Calculated properties

NbNi5 (F-43m), neutral Nb vacancy, 24-atom cell, Nb-rich; HSE06 (remark: doubtful: it includes the strain energy of another functional's geometry); formation energy E_f: 5.20 eV
Sc6PtTe2 (P-62m), (10-10) surface, 13.4 Å film; PBEsol; electronic DOS in a window of about ±0.2 eV centered on the Fermi energy: 1.147 states/eV per atom